Computed values

α-cristobalite SiO2(101) terminated by 4.9 non-geminal single silanol groups per nm², reaction O-WCl4* + ZnEt2 → O-WEtCl3* + ZnEtCl (ligand swap with a co-reactant; following O-H* + WCl5 → O-WCl4* + HCl; the grafted W is bonded to one O and one OH of the surface), lateral cell area of 1.63 nm²; HSE06-D3(BJ)//r2SCAN+rVV10 with a ωB97M-V cluster correction (remark: not checked against measurements); activation barrier (from the adsorbed state) 0.30 eV; transition-state energy (relative to the separated reactants) -0.51 eV; reverse barrier (from the adsorbed products) 1.14 eV; overall barrier (largest rise from any state to a later one, desorption included) 0.84 eV